Calculated properties

compound, space group, method, result
Ti10RhSb5, "I422, #97", r²SCAN, CIE 1976 lightness 72; CIELAB red-green coordinate a* 5; CIELAB b* -1; chroma in the CIE L*a*b* colour space 5
C18H34B2FeN2, "P-1, #2", r2SCAN+rVV10, electron DOS mass m_de 4.1 m_e; N_c at 300 K 2.1e+20 per cm³; E_CB2 − E_CB1 0.00 eV; density-of-states mass m_d* for holes 22 m_e; hole effective density of states (Nv) at 300 K 2.5e+21 per cm³; splitting of the top two valence bands 0.04 eV
SrPt2Si, "P6222, #180", r²SCAN, CIE 1976 lightness 70; CIELAB red-green coordinate a* -2; CIELAB b* -4; chroma in the CIE L*a*b* colour space 5
Tl3PmHo2Se6, "C2/m, #12", r2SCAN+rVV10 shifted to the HSE06 gap, zero-frequency electronic refractive index 2.74; ε_∞ 7.52; real refractive index (589 nm) 3.00; birefringence in the long-wavelength limit 0.083; 589 nm birefringence 0.108; direct absorption edge (α = 1 μm⁻¹) 2.79 eV
BaSn3Sb4, Pnma, r2SCAN+rVV10, DOS at the Fermi level (SOC included) 0.03 per eV per atom
CrPSe3, "Pnma, #62", r2SCAN+rVV10, electron effective mass 0.41 m_e
Be2Am2GeO7, "P-421m, #113", r²SCAN, occupation n_6d per Am atom 1.1; Am 6d-band center vs. VBM (occupied states) -4.40 eV; occupation n_5f per Am atom 6.2; Am 5f-band center vs. VBM (occupied states) -0.55 eV; occupation n_4s per Ge atom 0.5; Ge 4s-band center vs. VBM (occupied states) -9.19 eV
Y2NiTe, "Cmcm, #63", r²SCAN, Re ε_r at 633 nm wavelength 5.7; ε″(633 nm) 10